At the PBE+D3(BJ) level, W4S5Te3 in P3m1 (+1% uniaxial strain along [1-100]) shows an energy relative to the unstrained cell of 0.727 meV/atom and a uniaxial stress, positive in tension of 1.635 GPa.
According to PET-OMat-S (machine-learned potential), Cr2FeRuN in P4/mmm, tetragonal (under biaxial strain of -1% in the (110) plane) has an energy relative to the unstrained cell of 3.064 meV/atom and a mean in-plane stress, positive in tension of -4.675 GPa.
According to GGA-PBEsol, a sheet of C (+1.2% biaxial strain in its plane) has an energy relative to the unstrained cell of 9.358 meV/atom and a mean in-plane stress, positive in tension of 4.810 N/m.
According to rev-vdW-DF2, Tl2SiF6 in Fm-3m (-2% biaxial strain in the (111) plane) has an energy relative to the unstrained cell of 1.700 meV/atom and a mean in-plane stress, positive in tension of -0.837 GPa.
At the GGA-PBEsol level, LaYCu2Sb4 in P4mm, tetragonal (under biaxial strain of +2.4% in the (110) plane) (remark: doubtful) shows an energy relative to the unstrained cell of 12.27 meV/atom.
According to PET-OMat-S (machine-learned potential), FeCoB in Ima2, orthorhombic (under biaxial strain of -0.75% in the (001) plane) has an energy relative to the unstrained cell of 1.367 meV/atom and a mean in-plane stress, positive in tension of -3.310 GPa.
At the MACE-MPA-0 (machine-learned potential) level, zinc-blende GaSb in F-43m (+2% uniaxial strain along [110]) shows an energy relative to the unstrained cell of 2.437 meV/atom and a uniaxial stress, positive in tension of 1.299 GPa.
At the r²SCAN level, cotunnite (PbCl2) (uniaxially strained by -1.6% along [100]) shows an energy relative to the unstrained cell of 0.655 meV/atom and a uniaxial stress, positive in tension of -0.489 GPa.
At the r²SCAN level, SiGe7 in Amm2, orthorhombic (uniaxially strained by +2% along [010]) shows an energy relative to the unstrained cell of 3.875 meV/atom and a uniaxial stress, positive in tension of 2.692 GPa.
At the PET-OMat-S (machine-learned potential) level, Nb2AsP in Imm2, orthorhombic (+4.5% shear, axes [010] and [100]) shows an energy relative to the unstrained cell of 17.66 meV/atom and a shear stress of 7.286 GPa.
At the PET-MAD-S 1.6 (machine-learned potential) level, Rb2Zn3GeAs4 in C222, orthorhombic (under biaxial strain of -1% in the (001) plane) shows an energy relative to the unstrained cell of 0.892 meV/atom and a mean in-plane stress, positive in tension of -0.584 GPa.
According to GGA-PBE, Ta3S2 in Aem2, orthorhombic ((100) biaxial strain, ε∥ = +3%, ε⊥ = 0) has an energy relative to the unstrained cell of 24.08 meV/atom and a mean in-plane stress, positive in tension of 6.057 GPa.
According to PET-OMAD-S+D3(BJ) (machine-learned potential), W2MoSi6 in C222, orthorhombic (under biaxial strain of -1% in the (001) plane) has an energy relative to the unstrained cell of 3.634 meV/atom and a mean in-plane stress, positive in tension of -4.662 GPa.
At the MACE-MPA-0+D3(BJ) (machine-learned potential) level, Sn2GeSiO8 in C2, monoclinic (under biaxial strain of -1.5% in the (001) plane) shows an energy relative to the unstrained cell of 0.458 meV/atom and a mean in-plane stress, positive in tension of -0.297 GPa.
According to GGA-PBEsol, SnGe in R-3m (-1.5% biaxial strain in the (0001) plane) has an energy relative to the unstrained cell of 4.763 meV/atom and a mean in-plane stress, positive in tension of -1.691 GPa.
According to SevenNet-0+D3(BJ) (machine-learned potential), MoSSe in P-6m2, hexagonal ((0001) biaxial strain, ε∥ = +1.5%, ε⊥ = 0) has an energy relative to the unstrained cell of 6.491 meV/atom and a mean in-plane stress, positive in tension of 3.612 GPa.
At the MACE-MPA-0 (machine-learned potential) level, ZrWC2 in Pmm2 (-3% uniaxial strain along [001], other dimensions held) shows an energy relative to the unstrained cell of 17.11 meV/atom and a uniaxial stress, positive in tension of -16.40 GPa.
At the PET-OMat-S+D3(BJ) (machine-learned potential) level, W4SeS7 in Cm, monoclinic (under biaxial strain of -3.6% in the (100) plane) shows an energy relative to the unstrained cell of 41.70 meV/atom and a mean in-plane stress, positive in tension of -11.04 GPa.
At the GGA-PBE level, MgCdW2O8 in P2, monoclinic (uniaxial [001] strain of +3.6%, laterally clamped) shows an energy relative to the unstrained cell of 10.71 meV/atom and a uniaxial stress, positive in tension of 7.969 GPa.
According to GGA-PBEsol, BaCaTi2O6 in Fm-3m (+1.2% biaxial strain in the (001) plane) has an energy relative to the unstrained cell of 3.633 meV/atom and a mean in-plane stress, positive in tension of 4.222 GPa.
At the PET-OMAD-S+D3(BJ) (machine-learned potential) level, Cs2LiInCl6 in R-3m, rhombohedral (under biaxial strain of -1.6% in the (0001) plane) shows an energy relative to the unstrained cell of 2.194 meV/atom and a mean in-plane stress, positive in tension of -0.890 GPa.
At the r²SCAN level, a two-dimensional structure of ZrNCl (uniaxial strain of +1.5% in the sheet plane, transverse to the shortest primitive vector) shows an energy relative to the unstrained cell of 1.586 meV/atom and a uniaxial stress, positive in tension of 1.910 N/m.
At the MACE-MPA-0 (machine-learned potential) level, CrFeCo2N4 in Cm, monoclinic ((001) biaxial strain, ε∥ = -1.5%, ε⊥ = 0) shows an energy relative to the unstrained cell of 2.813 meV/atom and a mean in-plane stress, positive in tension of -3.228 GPa.
At the EAM (force field) level, WMo in Cmmm, orthorhombic ((001) biaxial strain, ε∥ = -3.6%, ε⊥ = 0) shows an energy relative to the unstrained cell of 93.89 meV/atom and a mean in-plane stress, positive in tension of -28.53 GPa.
At the MACE-MPA-0 (machine-learned potential) level, TaWCo6 in P-6m2 (-0.75% biaxial strain in the (0001) plane) shows an energy relative to the unstrained cell of 2.011 meV/atom and a mean in-plane stress, positive in tension of -3.642 GPa.
At the MACE-MPA-0 (machine-learned potential) level, rutile TiO2 ((001) biaxial strain, ε∥ = +1%, ε⊥ = 0) shows an energy relative to the unstrained cell of 2.673 meV/atom and a mean in-plane stress, positive in tension of 3.893 GPa.
At the DFT-LDA level, Hf3SnO8 in Amm2, orthorhombic (under biaxial strain of +1.2% in the (001) plane) shows an energy relative to the unstrained cell of 5.357 meV/atom and a mean in-plane stress, positive in tension of 6.965 GPa.
According to GGA-PBEsol, SnSi7 in P-43m, cubic (uniaxially strained by +0.5% along [110]) has an energy relative to the unstrained cell of 0.224 meV/atom and a uniaxial stress, positive in tension of 0.672 GPa.
At the GGA-PBE level, 2H-SiC in P63mc (+0.75% biaxial strain in the (0001) plane) shows an energy relative to the unstrained cell of 2.074 meV/atom and a mean in-plane stress, positive in tension of 4.260 GPa.
According to GGA-PBEsol, CdZn2O3 in Imm2 (+0.75% biaxial strain in the (001) plane) has an energy relative to the unstrained cell of 0.320 meV/atom and a mean in-plane stress, positive in tension of 0.547 GPa.
According to PET-OMat-S+D3(BJ) (machine-learned potential), WMoS2Se2 in P3m1, trigonal (under biaxial strain of +0.5% in the (0001) plane) has an energy relative to the unstrained cell of 0.701 meV/atom and a mean in-plane stress, positive in tension of 1.192 GPa.
At the PBE+D3(BJ) level, Al2PAs in R3m, rhombohedral (under biaxial strain of -3.6% in the (11-20) plane) shows an energy relative to the unstrained cell of 28.96 meV/atom and a mean in-plane stress, positive in tension of -6.013 GPa.